{"formula": "yttrium ruthenium oxide (YRuO4)", "sg": "P2_1/c", "xc": "PBEsol", "DOS within ~0.4 eV of EF [states/eV per atom]": 0.582}
{"formula": "MgCo4Sn6", "sg": "I-42m", "case": "(001) surface, 4.7 Å film", "xc": "r2SCAN", "surface energy per unit area [J/m^2]": 1.24}
{"formula": "MgGa2Se2Te2", "sg": "C2", "xc": "PET-OMat-S+D3(BJ) (machine-learned potential)", "bulk modulus [GPa]": 35}
{"formula": "VMo5", "sg": "Cmmm", "xc": "PBEsol", "DOS within ~0.2 eV of EF [states/eV per atom]": 0.538}
{"formula": "barium gold zinc phosphide (Ba3Au2Zn2P4)", "sg": "P-3m1", "case": "mercury replacing zinc (Hg_Zn), sublattice concentration 1/8", "xc": "PBEsol", "ΔE_sub [eV]": 0.46}
{"formula": "strontium cobalt nitride (SrCo2N2)", "sg": "I4/mcm", "xc": "r2SCAN+rVV10", "mean atomic volume [Å3/atom]": 14.7}
{"formula": "zinc-blende MgSe", "sg": "F-43m", "case": "Rh substituting for Mg, 3.7% Rh", "xc": "r2SCAN", "M_tot per cell [μ_B]": 3, "largest on-site spin moment [μ_B]": 1.850}
{"formula": "yttrium palladium arsenide (YPdAs)", "sg": "P31m", "case": "neutral vacant yttrium site (Vac_Y), pure-element reservoirs, 27-atom supercell", "xc": "HSE06", "remark": "doubtful: it includes the strain energy of another functional's geometry", "formation energy [eV]": 4.42}